HSE06-D3(BJ)//r²SCAN+rVV10 predicts that the reaction SiH3Cl(g) → SiH2Cl* + H* (dissociative adsorption) at the two atoms of one dimer (bare Si and bare Si) on unpassivated, adsorbate-free Si(001) surface, 2×1 (periodic surface cell, 2.36 nm²) (remark: not checked against measurements) has an adsorption energy before reaction (negative if bound) of -0.60 eV and a reaction energy relative to the separated reactants of -2.45 eV.